First-principles data

## beta-ZrSi [#63], under biaxial strain of +1% in the (010) plane
WC results
calculated band-gap energy: 0.00 eV
experiment: unstrained ZrSi (B27, Pnma): band gap 0 eV (metallic, no gap)

## orthorhombic SnAsSe [#52]
DD-r2SCANH results
calculated band-gap energy: 1.90 eV